orthorhombic Sr₂Pd₂Ag (#71)
functional: HSE06
computed bandgap: 0.00 eV

tetragonal Ba₂OTe (#129), under biaxial strain of -2% in the (001) plane
functional: MACE-MPA-0+D3(BJ) (machine-learned potential)
energy relative to the unstrained structure: 8.500 meV atom⁻¹
average of the two in-plane principal stresses (tension taken as positive): -2.215 GPa

Ta2WN3 (P3), -1.5% biaxial strain in the (0001) plane
functional: vdW-DF-cx
computed bandgap: 0.00 eV

monoclinic In₂Sc₃BN₆ (#6)
functional: r²SCAN
theoretical density: 5.424 g/cm^3
mean nearest-neighbor separation: 1.974 angstrom
a: 5.723 angstrom
cell parameter along the b axis: 3.133 angstrom
c-axis length: 7.864 angstrom
conventional unit-cell parameter β: 94.22 deg

cubic TiFeCoGe (#216)
functional: LDA
DOS within ~0.2 eV of EF: 0.688 states/eV per atom
mean magnitude of the group velocity on the Fermi surface: 1.845 10⁵ m/s
spin polarisation in the vicinity of the Fermi level: 56.47 %
highest spin moment of any atom: 0.479 Bohr magnetons

tetragonal NbAgSi₂ (#129)
functional: PET-OMat-S (machine-learned potential)
V/N: 15.9 Å³ per atom

HfTiSe2Te2 (P-3m1)
functional: PBEsol+SOC
remark: doubtful
DOS within ~0.2 eV of EF: 0.493 states/eV per atom

hexagonal La₂PdAs₂ (#194), at 1.5 GPa
functional: AM05
reflectance (589 nm): 39.86 %
index of refraction n for 589 nm light: 3.544
optical extinction coefficient at a wavelength of 589 nm: 1.710
index of refraction n for 193 nm light: 1.621
optical extinction coefficient at a wavelength of 193 nm: 2.243

Ag3Sn4 (R-3m), on the lattice of Ag3Al4
functional: PBEsol
remark: doubtful: the k-mesh, or the interpolation on it, may be too coarse
DOS within ~0.2 eV of EF: 0.315 states/eV per atom

rhombohedral LiLuS₂ (#166), under biaxial strain of -4.5% in the (0001) plane
functional: SCAN
me*: 0.41 mₑ

orthorhombic VTe₅ (#63)
functional: rVV10
DOS within ~0.4 eV of EF: 0.408 states/eV per atom
spin polarisation in the vicinity of the Fermi level: 42.41 %
highest spin moment of any atom: 1.248 Bohr magnetons

hexagonal BaRh₃Zn₂ (#191), (0001) biaxial strain, ε∥ = -3.6%, ε⊥ = 0
functional: r²SCAN
mean nearest-neighbor separation: 2.624 angstrom
shortest center-to-vertex distance in the Ba coordination polyhedron: 3.130 angstrom
longest Ba–X distance (X = first-shell neighbor): 3.356 angstrom

tetragonal CuReO₄ (#110)
functional: PBE0
computed bandgap: 3.72 eV

1T-SnSe2 (P-3m1), +1.5% biaxial strain in the (10-10) plane, other dimensions held
functional: HSE06+D3
computed minimum direct energy gap: 1.911 eV
hole effective mass (harmonic mean over directions): 0.435 mₑ
energy relative to the unstrained structure: 3.156 meV atom⁻¹
average of the two in-plane principal stresses (tension taken as positive): 0.913 GPa
experiment: unstrained SnSe2 (CdI2 type, P-3m1): smallest direct gap 1.97 eV (single crystal, 77 K, allowed direct transitions, optical absorption edge)

Hf3Zr3PtCu (R3)
functional: PBEsol
lowest zone-center optical phonon frequency (negative if imaginary): 74.93 1/cm

Ca2PbCl6 (P-31m)
functional: r2SCAN+D3(BJ)
me*: 2.24 mₑ

monoclinic CaCoF₅ (#12)
functional: r²SCAN
a: 7.562 angstrom
cell parameter along the b axis: 8.124 angstrom
c-axis length: 7.561 angstrom
theoretical density: 3.165 g/cm^3
mean nearest-neighbor separation: 1.935 angstrom
conventional unit-cell parameter β: 118.8 deg

Cd3Zn2Se3Te2 (Cm), -2.25% uniaxial strain along [100]
functional: PET-OMat-S (machine-learned potential)
energy relative to the unstrained structure: 2.706 meV atom⁻¹
tension-positive uniaxial stress: -1.270 GPa

monoclinic Al₃AsS₃ (#8)
functional: sX-LDA
absorption edge at α = 10 μm⁻¹: 3.978 eV
reflectance (589 nm): 18.37 %
index of refraction n for 589 nm light: 2.500
optical extinction coefficient at a wavelength of 589 nm: 0.005
index of refraction n for 193 nm light: 2.370
optical extinction coefficient at a wavelength of 193 nm: 2.230

monoclinic Lu₆As₂Sb₃Bi (#12), at the lattice parameters of Y₆As₂Sb₃Bi
functional: r²SCAN
computed bandgap: 0.00 eV

orthorhombic NbV₂Si (#40)
functional: HSE06
V/N: 13.9 Å³ per atom

tetragonal La₂NiAl₄Ge₂ (#139)
functional: r²SCAN
V/N: 20.1 Å³ per atom

orthorhombic FeCo₂B (#62), under biaxial strain of -1.2% in the (010) plane
functional: PBEsol
DOS within ~0.4 eV of EF: 0.945 states/eV per atom
spin polarisation in the vicinity of the Fermi level: -49.95 %
highest spin moment of any atom: 2.220 Bohr magnetons
energy relative to the unstrained structure: 2.330 meV atom⁻¹
average of the two in-plane principal stresses (tension taken as positive): -3.411 GPa

monoclinic Y₄Te₃S₄ (#12)
functional: M06-HF
computed minimum direct energy gap: 7.074 eV

monoclinic CdHgZn₂Te₄ (#6)
functional: r²SCAN
V/N: 31.9 Å³ per atom

tetragonal MoBO₄ (#82), at the lattice parameters of CrBO₄
functional: PBEsol
magnetic moment per atom: 0.17 μ_B/atom

In3AsSb2 (P-3m1), -1.6% uniaxial strain along [0001]
functional: r²SCAN
a: 4.191 angstrom
c-axis length: 20.78 angstrom
theoretical density: 6.964 g/cm^3
mean nearest-neighbor separation: 2.941 angstrom
shortest center-to-vertex distance in the Sb coordination polyhedron: 2.994 angstrom
longest Sb–X distance (X = first-shell neighbor): 3.083 angstrom

triclinic C₃₀H₃₆Br₂N₂S₄ (#2)
functional: RS-DDH
computed bandgap: 2.33 eV

rhombohedral SiSb₂Te₄ (#166), R3̄m atomic arrangement with 20% mixed pairs
functional: PET-OMAD-S (machine-learned potential)
remark: doubtful: it includes the strain energy of another functional's geometry
relative energy vs. the R3̄m ordering with 40% heteroatomic pairs: 0.964 meV atom⁻¹

orthorhombic ordered Sn₀.₂Ge₀.₂Si₀.₆ (#44)
functional: GFN1-xTB (tight binding)
V/N: 24.1 Å³ per atom

rhombohedral GaScO₃ (#160)
functional: PBEsol
εs: 36.0

triclinic CaMgZn₂Se₄ (#1)
functional: PBEsol
V/N: 26.2 Å³ per atom